DFT results

According to r²SCAN+rVV10, LiGaGe2P4 (No. 121) has a shear modulus of 43 GPa and a Young's modulus of 107 GPa.